DFT results

When the reaction [C4H10O3P]* + Mo(cht)(CO)3 → [C4H10O3P]Mo(cht)(CO)2* + CO (Mo(cht)(CO)3 = tricarbonyl(cycloheptatriene)molybdenum) at a full inhibitor layer of butylphosphonic acid (bound by BuPO3H2 + OH* → PC4H10O3* + H2O; 5.4 per nm²), less one molecule per cell, on amorphous Al2O3 with 7.2 OH per nm² (1.11 nm² cell) is calculated with ωB97M-V//r2SCAN+rVV10 (remark: not checked against measurements; an unconfirmed saddle; one patch of a glass that a learned potential made; the reference layer relaxed to a lower form; the slab has a lower form), the transition-state level, with the zero of energy at the separated reactants is 1.24 eV and the energy barrier with respect to the adsorbed state is 2.11 eV.